First-principles data

Crystal; Space group; System; Method; Remark; Result; lab value
rhombohedral PdCo5; R32; -2% uniaxial deformation along [1-100]; DFT (PBEsol); -; "density of states within about 0.2 eV of the Fermi level 0.884 states/eV per atom; spin polarisation near the Fermi level -67.41 %; largest spin moment on one atom 1.697 μB; energy relative to the unstrained cell 3.991 meV/atom; uniaxial stress, positive in tension -5.950 GPa"; -
hcp Pd; -; initial structure: hcp; DFT (PBE); -; "density of states within about 0.2 eV of the Fermi level 2.403 states/eV per atom; mean Fermi velocity 2.365 10⁵ m/s; shear modulus (Hill average) 34.84 GPa; Young's modulus (Hill average) 97.69 GPa; energy relative to the fcc structure 32.10 meV/atom"; Pd (Fm-3m): shear modulus = 50 GPa, Young's modulus = 112 GPa
monoclinic AlGa3N2P2; Cm; -; DFT (LDA); -; density of states within about 0.2 eV of the Fermi level 0.035 states/eV per atom; -
monoclinic Pb2Ge2Se3Te3; Cm; -; r²SCAN+rVV10; -; density of states within about 0.2 eV of the Fermi level 0.525 states/eV per atom; -
cubic SnNiAg2; Fm-3m; -; MS2; -; "density of states within about 0.2 eV of the Fermi level 0.480 states/eV per atom; mean Fermi velocity 6.852 10⁵ m/s"; -
tetragonal BiCuO2; P4mm; -; DFT (PBE); -; "density of states within about 0.2 eV of the Fermi level 0.183 states/eV per atom; mean Fermi velocity 5.251 10⁵ m/s"; -
Nb2VTaS8; -; nanosheet, -2.4% in-plane biaxial strain; WC; -; "density of states within about 0.2 eV of the Fermi level 0.571 states/eV per atom; largest spin moment on one atom 0.671 μB"; -
FePtPd3Ni3; P-4m2; +1.5% shear strain between [001] and [100]; DFT (PBE); -; "density of states within about 0.2 eV of the Fermi level 1.256 states/eV per atom; spin polarisation near the Fermi level -68.10 %; largest spin moment on one atom 3.149 μB; energy relative to the unstrained cell 0.806 meV/atom; shear stress 1.286 GPa"; -
rhombohedral RhCs2Cl3I3; R3m; -; DFT (PBE); -; "density of states within about 0.2 eV of the Fermi level 1.002 states/eV per atom; spin polarisation near the Fermi level -63.34 %; largest spin moment on one atom 0.375 μB"; -
epsilon-Hf3N2; -; +2% strain along [0001], no Poisson relaxation; DFT (PBEsol); -; density of states within about 0.2 eV of the Fermi level 0.337 states/eV per atom; -
hexagonal SiC; P-6m2; -; PBE+D3(BJ); -; "density of states within about 0.2 eV of the Fermi level 0.288 states/eV per atom; mean Fermi velocity 10.68 10⁵ m/s; energy relative to the P63/mmc structure 643.1 meV/atom"; -
WPtS4; P2/m; at 1 GPa; vdW-DF-cx; -; density of states within about 0.2 eV of the Fermi level 0.476 states/eV per atom; -
orthorhombic CuNa2O2; Immm; -; DFT (PBE); -; "density of states within about 0.2 eV of the Fermi level 0.141 states/eV per atom; spin polarisation near the Fermi level -1.06 %; largest spin moment on one atom 0.512 μB"; -
orthorhombic Ni3Co; Cmmm; -; DFT (PBEsol); -; "density of states within about 0.2 eV of the Fermi level 1.344 states/eV per atom; mean Fermi velocity 2.531 10⁵ m/s; spin polarisation near the Fermi level -77.40 %; largest spin moment on one atom 1.754 μB"; Ni3Co (Fm-3m): ordered moment = 1.9 μB (for Co, neutron diffraction)
orthorhombic Al4CuNi; Cmmm; lattice parameters set to PtCuAl4 values; DFT (r2SCAN); -; density of states within about 0.2 eV of the Fermi level 0.339 states/eV per atom; -
orthorhombic Sn8AuPd; C222; -; DFT (PBE); doubtful: the k-mesh, or the interpolation on it, may be too coarse; density of states within about 0.2 eV of the Fermi level 0.433 states/eV per atom; -